Simulation summary

r2SCAN+rVV10 run on rhombohedral K4Ac3PaSe8 [R-3m] finished: avg. Bader charge (K) = 0.80 e, avg. Bader charge (Ac) = 1.96 e, avg. Bader charge (Pa) = 1.99 e, avg. Bader charge (Se) = -1.39 e
r2SCAN+U+rVV10 run on monoclinic CsCoScCl6 [C2] finished: avg. Bader charge (Cs) = 0.90 e, avg. Bader charge (Co) = 1.29 e, avg. Bader charge (Sc) = 2.02 e, avg. Bader charge (Cl) = -0.70 e
r2SCAN meta-GGA run on monoclinic CuGe13Si17P [Pm] finished: avg. Bader charge (Cu) = -0.15 e, avg. Bader charge (Ge) = -0.18 e, avg. Bader charge (Si) = 0.20 e, avg. Bader charge (P) = -0.92 e
r2SCAN meta-GGA run on MnCoP6 [C2/m] finished: avg. Bader charge (Mn) = 0.80 e, avg. Bader charge (Co) = 0.22 e, avg. Bader charge (P) = -0.17 e